First-principles data

PBEsol gives the (1 1 0) surface plane of Co4PtAl5 (P4/mmm) (7.9 Å film) a γ_surf of 2.30 J/m^2. HISS gives the (1 0 1) surface plane of Ta2WSi2 (P4/mbm) (12.4 Å film) (remark: doubtful: it includes the strain energy of another functional's geometry) a γ_surf of 2.73 J/m^2. LDA predicts that the (10-11) surface plane of Ag4In (R-3m) (5.1 Å film) (remark: doubtful: it includes the strain energy of another functional's geometry) has a γ_surf of 0.92 J/m^2. PBEsol gives the (110) surface of MgLa2Y (P4mm) (7.8 Å film) a γ_surf of 0.90 J/m^2. HSE06 predicts that the (1 0 0) surface plane of Au2Ag (Pnma) (5.8 Å film) (remark: doubtful: it includes the strain energy of another functional's geometry) has a γ_surf of 1.00 J/m^2. PET-OMat-S (machine-learned potential) predicts that the (10-10) surface plane of Sc3Ru2IrAl3 (P-62m) (11.7 Å film) has a γ_surf of 1.53 J/m^2. SevenNet-l3i5 (machine-learned potential) predicts that the (1 0 0) surface plane of RhNi3 (I4/mmm) (5.3 Å film) has a γ_surf of 2.09 J/m^2. r2SCAN+rVV10 gives the (0 0 1) surface plane of WMo2O6 (P4_2/mnm) (16.2 Å film) a γ_surf of 1.46 J/m^2. LDA gives the (100) surface of TiGeO4 (I-4m2) (3.7 Å film) (remark: doubtful: it includes the strain energy of another functional's geometry) a γ_surf of 0.85 J/m^2. r2SCAN+rVV10 gives the (0 1 0) surface plane of K2CaSn2S4 (C2/m) (4.0 Å film) a γ_surf of 0.36 J/m^2. HSE06 gives the (1 1 0) surface plane of Cs2GeBr6 (Fm-3m) (11.3 Å film) a γ_surf of 0.08 J/m^2. r²SCAN gives the (11-20) surface plane of HgAsP (R3m) (3.5 Å film) a γ_surf of 0.43 J/m^2. PBEsol+D3 predicts that the (1 1 0) surface plane of cubic barium fluoride (8.7 Å film) has a γ_surf of 0.64 J/m^2. Measurements on BaF2 (Fm-3m) find a surface energy of 0.28 J/m² (experimental). rev-vdW-DF2 predicts that the (1 0 0) surface plane of SrAs (Immm) (13.7 Å film) (remark: doubtful: it includes the strain energy of another functional's geometry) has a γ_surf of 0.77 J/m^2. AM05 gives the (1 0 0) surface plane of lanthanum titanium trioxide (C2/m) (13.1 Å film) (remark: doubtful: it includes the strain energy of another functional's geometry) a γ_surf of 0.53 J/m^2. optPBE-vdW predicts that the (11-20) surface of ZnSiO3 (R3m) (7.8 Å film) (remark: doubtful: it includes the strain energy of another functional's geometry) has a γ_surf of -0.01 J/m^2.